Computed values

formula, case, method, remark, result
gas-phase reaction MoH2Cp2 + Si(NH2)4 → MoH2(NH2)Cp + Si(NH2)3(cyclo[CHCHCHCHCH]), second reactant: a molecular model of an amino group; surface modeled: silicon nitride, ωB97M-V//ωB97X-D3(BJ), "another of the model's groups binds in the highest saddle, which may lie too low", Eckart-barrier tunneling enhancement factor at the highest saddle point at 100 °C 1; Eckart-barrier tunneling enhancement factor at the highest saddle point at 200 °C 1; Eckart-barrier tunneling enhancement factor at the highest saddle point at 300 °C 1; Eckart-barrier tunneling enhancement factor at the highest saddle point at 400 °C 1
gas-phase ligand-exchange reaction Ru(CH3)2Cl2 + Al(CH3)3 → Ru(CH3)3Cl + Al(CH3)2Cl, -, ωB97M-V//ωB97X-D3(BJ), -, "Eckart transmission coefficient κ at 100 °C (highest TS, triplet pathway) 1; Eckart transmission coefficient κ at 200 °C (highest TS, triplet pathway) 1; Eckart transmission coefficient κ at 300 °C (highest TS, triplet pathway) 1; Eckart transmission coefficient κ at 400 °C (highest TS, triplet pathway) 1"
the gas-phase ligand exchange Ga(C2H5)3 + SiH3N(CH3)2 → Ga(N(CH3)2)(C2H5)2 + SiH3CH2CH3, -, ωB97M-V//ωB97X-D3(BJ), -, Eckart-barrier tunneling enhancement factor at the highest saddle point at 100 °C 1; Eckart-barrier tunneling enhancement factor at the highest saddle point at 200 °C 1; Eckart-barrier tunneling enhancement factor at the highest saddle point at 300 °C 1; Eckart-barrier tunneling enhancement factor at the highest saddle point at 400 °C 1
gas-phase ligand-exchange reaction SnH2Cl2 + SiH4 → SnH3Cl + SiH3Cl, -, ωB97M-V//ωB97X-D3(BJ), -, Eckart-barrier tunneling enhancement factor at the highest saddle point at 100 °C 1.1; Eckart-barrier tunneling enhancement factor at the highest saddle point at 200 °C 1; Eckart-barrier tunneling enhancement factor at the highest saddle point at 300 °C 1; Eckart-barrier tunneling enhancement factor at the highest saddle point at 400 °C 1
reaction Mo(CH2CHCH2)4(g) + SiH4(g) → Mo(CH2CHCH2)3(SiH3)(g) + CH3CHCH2(g), -, ωB97M-V//ωB97X-D3(BJ), -, Eckart-barrier tunneling enhancement factor at the highest saddle point at 100 °C 1.4; Eckart-barrier tunneling enhancement factor at the highest saddle point at 200 °C 1.2; Eckart-barrier tunneling enhancement factor at the highest saddle point at 300 °C 1.1; Eckart-barrier tunneling enhancement factor at the highest saddle point at 400 °C 1.1
gas-phase protolysis Si(CH3)3(N(CH3)2) + CH3SH → Si(CH3)2(N(CH3)2)(SCH3) + CH4, -, ωB97M-V//ωB97X-D3(BJ), -, Eckart-barrier tunneling enhancement factor at the highest saddle point at 100 °C 1.7; Eckart-barrier tunneling enhancement factor at the highest saddle point at 200 °C 1.4; Eckart-barrier tunneling enhancement factor at the highest saddle point at 300 °C 1.2; Eckart-barrier tunneling enhancement factor at the highest saddle point at 400 °C 1.2
bimolecular gas-phase abstraction step GeH3 + SiH2I2 → GeH3I + SiH2I, -, ωB97M-V//ωB97X-D3(BJ), -, Eckart-barrier tunneling enhancement factor at the highest saddle point at 100 °C 1; Eckart-barrier tunneling enhancement factor at the highest saddle point at 200 °C 1; Eckart-barrier tunneling enhancement factor at the highest saddle point at 300 °C 1; Eckart-barrier tunneling enhancement factor at the highest saddle point at 400 °C 1
gas-phase protolysis Pt(CH3)3Cp + HBr → Pt(CH3)2CpBr + CH4, -, ωB97M-V//ωB97X-D3(BJ), -, Eckart-barrier tunneling enhancement factor at the highest saddle point at 100 °C 1.4; Eckart-barrier tunneling enhancement factor at the highest saddle point at 200 °C 1.2; Eckart-barrier tunneling enhancement factor at the highest saddle point at 300 °C 1.2; Eckart-barrier tunneling enhancement factor at the highest saddle point at 400 °C 1.1
gas-phase proton-transfer reaction Pt(CH3O)2F4 + CH3OH → Pt(CH3O)3F3 + HF, -, ωB97M-V//ωB97X-D3(BJ), -, Eckart-barrier tunneling enhancement factor at the highest saddle point at 100 °C 1; Eckart-barrier tunneling enhancement factor at the highest saddle point at 200 °C 1; Eckart-barrier tunneling enhancement factor at the highest saddle point at 300 °C 1; Eckart-barrier tunneling enhancement factor at the highest saddle point at 400 °C 1
the gas-phase protolysis MnCp2 + CH3SH → Mn(CH3S)Cp + CpH, -, ωB97M-V//ωB97X-D3(BJ), -, Eckart-barrier tunneling enhancement factor at the highest saddle point at 100 °C 0.74; Eckart-barrier tunneling enhancement factor at the highest saddle point at 200 °C 0.76; Eckart-barrier tunneling enhancement factor at the highest saddle point at 300 °C 0.79; Eckart-barrier tunneling enhancement factor at the highest saddle point at 400 °C 0.80
gas-phase proton-transfer reaction GeCl4 + CH3CH2OH → GeCl3OCH2CH3 + HCl, -, ωB97M-V//ωB97X-D3(BJ), -, Eckart-barrier tunneling enhancement factor at the highest saddle point at 100 °C 1.1; Eckart-barrier tunneling enhancement factor at the highest saddle point at 200 °C 1.1; Eckart-barrier tunneling enhancement factor at the highest saddle point at 300 °C 1; Eckart-barrier tunneling enhancement factor at the highest saddle point at 400 °C 1
bimolecular gas-phase abstraction step CF3 + SiH(CH3)3 → CHF3 + Si(CH3)3, -, ωB97M-V//ωB97X-D3(BJ), -, Eckart-barrier tunneling enhancement factor at the highest saddle point at 100 °C 1.8; Eckart-barrier tunneling enhancement factor at the highest saddle point at 200 °C 1.5; Eckart-barrier tunneling enhancement factor at the highest saddle point at 300 °C 1.3; Eckart-barrier tunneling enhancement factor at the highest saddle point at 400 °C 1.2
gas-phase ligand-exchange reaction Sn(CH3)4 + Zn(C2H5)2 → Sn(C2H5)(CH3)3 + Zn(C2H5)(CH3), -, ωB97M-V//ωB97X-D3(BJ), -, Eckart-barrier tunneling enhancement factor at the highest saddle point at 100 °C 1; Eckart-barrier tunneling enhancement factor at the highest saddle point at 200 °C 1; Eckart-barrier tunneling enhancement factor at the highest saddle point at 300 °C 1; Eckart-barrier tunneling enhancement factor at the highest saddle point at 400 °C 1
oxidative-addition channel of the gas-phase Ir(acac)(CO)2 + H2S reaction leading to IrH(acac)(SH)(CO)2, acac: acetylacetonate, ωB97M-V//ωB97X-D3(BJ), -, Eckart-barrier tunneling enhancement factor at the highest saddle point at 100 °C 1.2; Eckart-barrier tunneling enhancement factor at the highest saddle point at 200 °C 1.1; Eckart-barrier tunneling enhancement factor at the highest saddle point at 300 °C 1.1; Eckart-barrier tunneling enhancement factor at the highest saddle point at 400 °C 1.1
gas-phase proton-transfer reaction SiHI2NH2 + NH3 → SiI2(NH2)2 + H2, -, ωB97M-V//ωB97X-D3(BJ), -, Eckart-barrier tunneling enhancement factor at the highest saddle point at 100 °C 7.2; Eckart-barrier tunneling enhancement factor at the highest saddle point at 200 °C 2.9; Eckart-barrier tunneling enhancement factor at the highest saddle point at 300 °C 2; Eckart-barrier tunneling enhancement factor at the highest saddle point at 400 °C 1.6
gas-phase proton-transfer reaction CrO2Cl2 + N2H4 → CrO2(NH2NH)Cl + HCl, -, ωB97M-V//ωB97X-D3(BJ), -, Eckart-barrier tunneling enhancement factor at the highest saddle point at 100 °C 1; Eckart-barrier tunneling enhancement factor at the highest saddle point at 200 °C 1; Eckart-barrier tunneling enhancement factor at the highest saddle point at 300 °C 1; Eckart-barrier tunneling enhancement factor at the highest saddle point at 400 °C 1
gas-phase proton-transfer reaction Ta(CH3)3Cl2 + HBr → Ta(CH3)3BrCl + HCl, -, ωB97M-V//ωB97X-D3(BJ), -, Eckart-barrier tunneling enhancement factor at the highest saddle point at 100 °C 1; Eckart-barrier tunneling enhancement factor at the highest saddle point at 200 °C 1; Eckart-barrier tunneling enhancement factor at the highest saddle point at 300 °C 1; Eckart-barrier tunneling enhancement factor at the highest saddle point at 400 °C 1
gas-phase ligand exchange Ru(acac)3 + BH3 → RuH(acac)2 + BH2OC(CH3)(CHC(CH3)(O)), acac: acetylacetonate, ωB97M-V//ωB97X-D3(BJ), -, Eckart-barrier tunneling enhancement factor at the highest saddle point at 100 °C 1; Eckart-barrier tunneling enhancement factor at the highest saddle point at 200 °C 1; Eckart-barrier tunneling enhancement factor at the highest saddle point at 300 °C 1; Eckart-barrier tunneling enhancement factor at the highest saddle point at 400 °C 1
gas-phase proton-transfer reaction ZrCl2F2 + HF → ZrClF3 + HCl, -, ωB97M-V//ωB97X-D3(BJ), -, Eckart-barrier tunneling enhancement factor at the highest saddle point at 100 °C 1; Eckart-barrier tunneling enhancement factor at the highest saddle point at 200 °C 1; Eckart-barrier tunneling enhancement factor at the highest saddle point at 300 °C 1; Eckart-barrier tunneling enhancement factor at the highest saddle point at 400 °C 1
gas-phase abstraction MoH2(EtCp)2 + CH3 → MoH(EtCp)2 + CH4, -, ωB97M-V//ωB97X-D3(BJ), -, Eckart-barrier tunneling enhancement factor at the highest saddle point at 100 °C 1; Eckart-barrier tunneling enhancement factor at the highest saddle point at 200 °C 1; Eckart-barrier tunneling enhancement factor at the highest saddle point at 300 °C 1; Eckart-barrier tunneling enhancement factor at the highest saddle point at 400 °C 1
bimolecular gas-phase abstraction step CF3 + Sn(CH3)4 → CHF3 + Sn(CH2)(CH3)3, -, ωB97M-V//ωB97X-D3(BJ), -, Eckart-barrier tunneling enhancement factor at the highest saddle point at 100 °C 8.7; Eckart-barrier tunneling enhancement factor at the highest saddle point at 200 °C 3.8; Eckart-barrier tunneling enhancement factor at the highest saddle point at 300 °C 2.5; Eckart-barrier tunneling enhancement factor at the highest saddle point at 400 °C 1.9
gas-phase ligand exchange Ir(acac)(cod) + AlI3 → Ir(cod)I + Al(acac)I2, "acac: acetylacetonate, cod: 1,5-cyclooctadiene", ωB97M-V//ωB97X-D3(BJ), -, Eckart-barrier tunneling enhancement factor at the highest saddle point at 100 °C 1; Eckart-barrier tunneling enhancement factor at the highest saddle point at 200 °C 1; Eckart-barrier tunneling enhancement factor at the highest saddle point at 300 °C 1; Eckart-barrier tunneling enhancement factor at the highest saddle point at 400 °C 1
gas-phase ligand exchange Ti(N(CH3)2)3Cp + Zn(C2H5)2 → Ti(N(CH3)2)2(C2H5)Cp + Zn(N(CH3)2)(C2H5), -, ωB97M-V//ωB97X-D3(BJ), -, Eckart-barrier tunneling enhancement factor at the highest saddle point at 100 °C 1; Eckart-barrier tunneling enhancement factor at the highest saddle point at 200 °C 1; Eckart-barrier tunneling enhancement factor at the highest saddle point at 300 °C 1; Eckart-barrier tunneling enhancement factor at the highest saddle point at 400 °C 1
homogeneous gas reaction in which MoBr4 oxidatively adds CH4 to afford MoH(CH3)Br4, -, ωB97M-V//ωB97X-D3(BJ), -, Eckart tunneling correction factor for the highest transition state on the singlet pathway at 100 °C 1; Eckart tunneling correction factor for the highest transition state on the singlet pathway at 200 °C 1; Eckart tunneling correction factor for the highest transition state on the singlet pathway at 300 °C 1; Eckart tunneling correction factor for the highest transition state on the singlet pathway at 400 °C 1
the gas-phase oxygen transfer CoCl2 + N2O → CoOCl2 + N2, -, ωB97M-V//ωB97X-D3(BJ), -, Eckart-barrier tunneling enhancement factor at the highest saddle point at 100 °C 2.2; Eckart-barrier tunneling enhancement factor at the highest saddle point at 200 °C 1.6; Eckart-barrier tunneling enhancement factor at the highest saddle point at 300 °C 1.4; Eckart-barrier tunneling enhancement factor at the highest saddle point at 400 °C 1.3
gas-phase proton-transfer reaction Ta(CH3)Cl2I2 + HI → TaCl2I3 + CH4, -, ωB97M-V//ωB97X-D3(BJ), -, Eckart-barrier tunneling enhancement factor at the highest saddle point at 100 °C 1; Eckart-barrier tunneling enhancement factor at the highest saddle point at 200 °C 1; Eckart-barrier tunneling enhancement factor at the highest saddle point at 300 °C 1; Eckart-barrier tunneling enhancement factor at the highest saddle point at 400 °C 1
gas-phase ligand exchange Ru(acac)2(CO)2 + Al(CH3)3 → Ru(acac)(CH3)(CO)2 + Al(acac)(CH3)2, acac: acetylacetonate, ωB97M-V//ωB97X-D3(BJ) (ωB97X-V for some structures), -, Eckart-barrier tunneling enhancement factor at the highest saddle point at 100 °C 1; Eckart-barrier tunneling enhancement factor at the highest saddle point at 200 °C 1; Eckart-barrier tunneling enhancement factor at the highest saddle point at 300 °C 1; Eckart-barrier tunneling enhancement factor at the highest saddle point at 400 °C 1
the gas-phase protolysis MoI4 + HN(CH3)2 → Mo(N(CH3)2)I3 + HI, -, ωB97M-V//ωB97X-D3(BJ), -, Eckart-barrier tunneling enhancement factor at the highest saddle point at 100 °C 1.6; Eckart-barrier tunneling enhancement factor at the highest saddle point at 200 °C 1.3; Eckart-barrier tunneling enhancement factor at the highest saddle point at 300 °C 1.2; Eckart-barrier tunneling enhancement factor at the highest saddle point at 400 °C 1.2
the gas-phase protolysis W(CH3)6 + HCl → W(CH3)5Cl + CH4, -, ωB97M-V//ωB97X-D3(BJ), -, Eckart-barrier tunneling enhancement factor at the highest saddle point at 100 °C 1.1; Eckart-barrier tunneling enhancement factor at the highest saddle point at 200 °C 1; Eckart-barrier tunneling enhancement factor at the highest saddle point at 300 °C 1; Eckart-barrier tunneling enhancement factor at the highest saddle point at 400 °C 1
the gas-phase protolysis Pt(CH3)2CpI + HI → Pt(CH3)CpI2 + CH4, -, ωB97M-V//ωB97X-D3(BJ), -, Eckart-barrier tunneling enhancement factor at the highest saddle point at 100 °C 2; Eckart-barrier tunneling enhancement factor at the highest saddle point at 200 °C 1.5; Eckart-barrier tunneling enhancement factor at the highest saddle point at 300 °C 1.3; Eckart-barrier tunneling enhancement factor at the highest saddle point at 400 °C 1.2
gas-phase insertion MoCp2Cl2 + SiCl2 → Mo(SiCl3)Cp2Cl, -, ωB97M-V//ωB97X-D3(BJ), spin-contaminated, Eckart-barrier tunneling enhancement factor at the highest saddle point at 100 °C 1.1; Eckart-barrier tunneling enhancement factor at the highest saddle point at 200 °C 1.1; Eckart-barrier tunneling enhancement factor at the highest saddle point at 300 °C 1; Eckart-barrier tunneling enhancement factor at the highest saddle point at 400 °C 1
gas-phase ligand-exchange reaction ReF6 + SiCl4 → ReClF5 + SiCl3F, -, ωB97M-V//ωB97X-D3(BJ), -, Eckart-barrier tunneling enhancement factor at the highest saddle point at 100 °C 1; Eckart-barrier tunneling enhancement factor at the highest saddle point at 200 °C 1; Eckart-barrier tunneling enhancement factor at the highest saddle point at 300 °C 1; Eckart-barrier tunneling enhancement factor at the highest saddle point at 400 °C 1